Task: estimate the optB88-vdW//rev-vdW-DF2 result for the reaction CoCl* → Co* + Cl* on Si-terminated CoSi2(111) precovered with 2.7 Co per nm² (in-plane cell area 1.12 nm²) (remark: the same calculation in rev-vdW-DF2 missed its lab check on clean surfaces' barriers; the program warned about an electronic state).
Answer: Ea from the adsorbed reactant 0.10 eV, reverse activation energy relative to the separately adsorbed products 0.07 eV and coverage-induced shift of the transition-state energy from its clean-surface value, both relative to the gas phase -0.25 eV

Task: estimate the HSE06 result for a V_Ge-V_Si pair in zinc-blende GeSi [F-43m] (an ordered alloy, charge -3, spin 1/2, about C1 symmetry, nucleus: Si with 3 Ge at 2.41 to 2.51 Å, 5.55 Å from the atom with the most spin) (remark: sensitive to the k-mesh; rough, as it's sensitive to the k-mesh; the isotropic part lacks core polarization).
Answer: Fermi-contact hyperfine coupling a for silicon-29 59.5 MHz and axial spin-dipolar term b of the ²⁹Si A-tensor (A∥ = a_iso + 2b) 1.90 MHz

Q: What does r²SCAN+rVV10 give for hexafluorobutadiene adsorbed on bare monoclinic HfO2(-111) (molecular adsorption, coverage 0.76 nm⁻²) (remark: at best metastable, as a reacted form is lower in r2SCAN+rVV10)?
A: The net Bader charge of the adsorbate is -0.20 e and the vacuum-level change caused by the adsorbate is 0.52 eV.

Task: estimate the RPBE//rev-vdW-DF2 result for Br atom transfer from adsorbed SiH2Br to the Si-terminated TaSi2(10-12) surface, leaving SiH2* (remark: not checked against measurements).
Answer: ΔrE for separately adsorbed species -0.40 eV

Task: estimate the r²SCAN+rVV10//rev-vdW-DF2 result for an adlayer of CHC on Co(0001) (0.85 nm² cell) (remark: not checked against measurements; the surface itself rearranges; its magnetic state may differ from rev-vdW-DF2's).
Answer: mean formation energy per adsorbate at 9.4 per nm², against CH4(g) and H2(g) 3.83 eV

Task: estimate the r²SCAN result for an O vacancy holding one H (charge +1) in amorphous ternary oxide containing indium and gallium in a mole ratio of 1 to 2 (remark: not checked against measurements; a learned potential made the glass; without the cell's charged background, about 0.2 eV higher per unit of positive charge; with the core hole its sign may differ; some sites include a lasting rearrangement of the glass).
Answer: O 1s core-level shift ΔEB in the initial-state approximation, averaged over all O within 4 Å of the defect and referenced to those atoms without the defect (mean value for 6 sites) 0.13 eV, initial-state O 1s ⟨EB(with defect) − EB(without defect)⟩ over the same O atoms within 4 Å of the defect (minimum of 6 sites) 0.06 eV and initial-state O 1s binding energy shift (averaged over O atoms within 4 Å of the defect, relative to the same atoms in the defect-free structure, maximum of 6 sites) 0.20 eV

Task: estimate the ωB97M-V/C-PCM//B3LYP-D4 result for the reaction of SiF3(OAs(OH)2) with H2O in water to yield As(OH)3 and SiF3(OH) (undissociated species, c = 1 mol/L, pure H2O as implicit solvent only) (remark: checked against only a few measurements).
Answer: reaction Gibbs energy ΔrG at 25 °C -5.2 kJ mol⁻¹

Task: estimate the PBE0-D3(BJ)//ωB97X-D3(BJ) result for the gas-phase dissociative ionization e⁻ + ZnCl2(NMe3) → ZnCl2⁺ + NMe3 + 2 e⁻ (remark: not checked against measurements).
Answer: thermodynamic energy threshold E_thr at 0 K 12.49 eV

Q: What does PBE0-D3(BJ)//ωB97X-D3(BJ) give for the gas-phase dissociative electron attachment e⁻ + Co(CO)2(NO)(CNMe) → Co(CO)2(CNMe)⁻ + NO (CNMe: methyl isocyanide) (remark: not checked against measurements; the double hybrid and the other functionals disagree)?
A: The thermodynamic energy threshold E_thr at 0 K is 0.78 eV.

Task: estimate the HSE06 ΔSCF on r²SCAN geometries result for C on Si's site next to Sb on Si's site in diamond cubic Si [Fd-3m] (charge -1, atom: Sb with 3 Si at 2.56 to 2.57 Å and 1 C at 2.94 Å, part of the defect) (remark: such values missed their lab check, which had only other elements; one k-point can split like atoms by about 0.3 eV).
Answer: Sb 3d binding energy minus that of antimony substituting for silicon in charge state +1 -1.49 eV

Q: What does PBE0-D3(BJ) give for the gas-phase reaction [Zn(NCO)2]2 → 2 Zn(NCO)2 (remark: not checked against measurements)?
A: The ΔH_diss at 298 K is 112.2 kJ mol⁻¹ and the ΔrS(298 K, 1 bar) is 175 J/(mol K).

Q: What does r²SCAN give for polar orthorhombic (Pca21) HfO2 with Zr on 75% of the cation sites, with the dopants filling adjacent cation planes in turn, normal to the polar phase's b axis (stress-free, Zr24Hf8O64 cell, lowest unconstrained path found for polarization reversal in 32 formula units) (remark: not checked against measurements)?
A: The polarisation switching barrier is 48.8 meV per formula unit.

Q: What does rev-vdW-DF2 give for H atom transfer from adsorbed COH to the Si-terminated NiSi2(111) surface, leaving CO* (remark: this method missed its lab check)?
A: The Ea from the adsorbed reactant is 0.53 eV.

Task: estimate the rev-vdW-DF2 result for the reaction Ir(Cp)* → Ir* + (Cp)* on Ir(111) (remark: DFT didn't follow the whole path).
Answer: iridium-carbon distance in the activated complex (bond being broken) 2.44 angstrom, magnitude of the imaginary vibrational wavenumber at the saddle point, slab kept rigid 36 1/cm, q_ads(TS), net Bader charge -0.21 e and zero-point energy correction to the forward activation energy -0.08 eV

Q: What does r²SCAN + T-matrix and Boltzmann transport give for Sb on Si's site in β-Si3N4 [P63/m] (charge +1, no free-carrier scattering, 1e20 defects/cm³) (remark: this method missed its lab check on dopants that give free carriers; the defect's scattering is probably a little low; this method makes the pure crystal's conductivity far too high)?
A: The average phonon-defect relaxation rate 1/τ at 2 THz, force-constant change only is 0.29 ns⁻¹, the average phonon-defect relaxation rate 1/τ at 3 THz, force-constant change only is 4.3 ns⁻¹, the average phonon-defect relaxation rate 1/τ at 4 THz, force-constant change only is 6.5 ns⁻¹, the average phonon-defect relaxation rate 1/τ at 6 THz, force-constant change only is 48 ns⁻¹, the average phonon-defect relaxation rate 1/τ at 8 THz, force-constant change only is 100 ns⁻¹ and the average phonon-defect relaxation rate 1/τ at 12 THz, force-constant change only is 93 ns⁻¹.

Q: What does harmonic transition-state theory on RPBE//rev-vdW-DF2 give for OBO(ads) → BO(ads) + O(ads) on the Ru(0001) surface?
A: The lg(k_fwd/s⁻¹) at 200 °C is 0.2, the lg(k_fwd/s⁻¹) at 300 °C is 2.3, the lg(k_fwd/s⁻¹) at 400 °C is 3.8 and the log10 of the reverse rate constant in s⁻¹ at 300 °C, per site at unit coverages is 4.1.

Q: What does r²SCAN+rVV10 give for a C atom (bonded to 3 H and C) of intact adsorbed acetic acid on clean, distorted cubic TaN(100) surface (at a coverage of 0.65/nm²) (remark: the thin slab distorts; the surface is metastable, as it has a lower form; at best metastable, as a reacted form is lower)?
A: The carbon–hydrogen bond length is 1.09 angstrom, the C-C bond distance is 1.50 angstrom and the perpendicular height above the outermost heavy atom of the adsorbate-free substrate is 2.8 angstrom.

Q: What does r²SCAN+rVV10 give for Mo-substituted orthorhombic Pca2_1 ZrO2 (Mo on 6.25% of cation sites) compensated by vacancies on 3.12% of cation sites (0 GPa, one Zr29Mo2O64 quasirandom supercell, spatially uniform +P to −P switching, tetragonal pathway)?
A: The mean anion displacement relative to the cations is 0.569 angstrom and the effective charge of an anion over its travel is -1.95 e.

Task: estimate the ωB97X-D3(BJ) result for gaseous InBr3(SMe2)⁺ (doublet, in loosely held pieces, cation of: tribromo(dimethyl sulfide)indium) (remark: DFT may falsely share the charge between the ion's pieces).
Answer: shortest In–Br distance 2.378 angstrom and indium–sulfur distance 3.997 angstrom

Task: estimate the harmonic transition-state theory on r²SCAN+rVV10//rev-vdW-DF2 result for the reaction SiH2Br* → SiHBr* + H* on Si-terminated NbSi2(10-12) (remark: the same calculation in rev-vdW-DF2 missed its lab check on barriers; further bonds break past the saddle).
Answer: lg(k_fwd/s⁻¹) at 200 °C 13.0, lg(k_fwd/s⁻¹) at 300 °C 13.1, lg(k_fwd/s⁻¹) at 400 °C 13.1 and log10 of the reverse rate constant in s⁻¹ at 300 °C, per site at unit coverages 9.2

Q: What does LAK on r²SCAN geometries give for an O atom (bonded to 1 In, 1 Ga and 2 Zn at 1.94 to 2.18 Å) in a-In–Ga–Zn–O with cation ratio In:Ga:Zn = 1:1:2 (defect-free, melt-quenched sample 3) (remark: such values missed their lab check; a learned potential made the glass)?
A: The ¹⁷O C_Q is 0.96 MHz.

Task: estimate the r²SCAN+rVV10//rev-vdW-DF2 result for CH3I adsorbed on NiSi(111) exposing both Ni and Si atoms (remark: the same calculation in rev-vdW-DF2 missed its lab check on binding energies).
Answer: adsorption Gibbs free energy ΔG_ads(T, p) at T = 200 °C and p = 10 Pa, harmonic approximation 0.40 eV, adsorption Gibbs free energy ΔG_ads(T, p) at T = 300 °C and p = 10 Pa, harmonic approximation 0.62 eV and adsorption Gibbs free energy ΔG_ads(T, p) at T = 400 °C and p = 10 Pa, harmonic approximation 0.83 eV

Q: What does r²SCAN give for the face-centred cubic Cu(111) / B / face-centred cubic Cu(111) stack with B at 7.5 × 10¹⁴ cm⁻² (lower layer first, close-packed directions parallel, aligned electrodes) (remark: an idealized interface)?
A: The electrons lost per unit area by the B (Bader analysis, negative if gained) is -1.8 e/nm².

Task: estimate the r²SCAN+rVV10 result for the reaction aniline → NHPh* + H* (by N-H scission, opening one of the surface's Si-O bonds) on α-cristobalite SiO2(101) at a coverage of 4.9 Cl nm⁻² (A = 1.63 nm² per cell) (remark: this method missed its lab check on barriers).
Answer: activation barrier from the adsorbed state 1.74 eV and saddle-point energy relative to the isolated reactants 1.32 eV

Task: estimate the RPBE result for the Σ59 (553)[1-10] symmetric tilt grain boundary in bcc W (remark: not checked against measurements).
Answer: W_sep 4.30 J/m²

Q: What does RPBE//rev-vdW-DF2 give for O atom transfer from adsorbed MoO2 to the Si-terminated Mo3Si(110) surface, leaving MoO* (remark: this method puts whole depositions too far uphill)?
A: The ΔrE for separately adsorbed species is 0.94 eV.

Task: estimate the RPBE//rev-vdW-DF2 result for the reaction Mo(CH2CHCH2)4(g) + 12 HCOOH(g) → Mo(s) + 24 CO(g) + 22 H2(g) (remark: this method missed its lab check, putting depositions too far uphill).
Answer: electronic contribution to the reaction energy 24.10 eV, ΔrG at 200 °C, pi = 1 bar for every gas -3.36 eV, ΔrG at 300 °C, pi = 1 bar for every gas -7.93 eV and ΔrG at 400 °C, pi = 1 bar for every gas -12.52 eV

Task: estimate the optB86b-vdW result for AbC AcB-stacked antiparallel bilayer SnSe2 (+2% in-plane biaxial strain, sites labeled bottom to top, uppercase for anions and lowercase for cations) (remark: not checked against measurements; sensitive to the choice of valence shells).
Answer: spacing of the atomic planes bounding the van der Waals gap 2.808 angstrom

Task: estimate the PBEsol result for niobium- and nitrogen-doped tetragonal HfO2 (space group P42/nmc) with Nb on 6.25% of the cation sites and N on 3.12% of the anion sites (unstressed, disorder represented by a single Hf30Nb2O62N2 quasirandom cell) (remark: not checked against measurements; the tetragonal cell is distorted, and is tetragonal only on average; the cell is held, and may deform if free).
Answer: direction-averaged optical permittivity 5.33

Q: What does rev-vdW-DF2//r²SCAN+rVV10 give for the reaction SiMe2Cl2 → SiMe2Cl* + Cl* (SiMe2Cl2 = dichlorodimethylsilane) on a-Al2O3 with a surface OH coverage of 7.2 per nm² (A = 1.11 nm² per cell) (remark: r2SCAN+rVV10 missed its lab check on barriers; a lower path may exist; one patch of a glass that a learned potential made; the slab has a lower form)?
A: The activation barrier from the adsorbed state is 1.17 eV and the saddle-point energy relative to the isolated reactants is 0.36 eV.

Task: estimate the PBEsol result for the Ni adatom on Al-terminated D513 Ni2Al3(10-10) (unreconstructed, termination with the lowest surface energy) (remark: not checked against measurements; a lower form of the defect may exist).
Answer: effective formation energy for the stoichiometric composition of the bulk at 300 °C, relative to that bulk 1.06 eV

Q: What does ωB97X-D3(BJ) give for Si(CH3)4 + BH3 → SiH(CH3)3 + BH2CH3 (gas-phase ligand exchange)?
A: The reaction entropy ΔSr (298 K, 1 bar) is 35.9 J/(mol K) and the ZPE contribution to the enthalpy of reaction is 3.0 kJ mol⁻¹.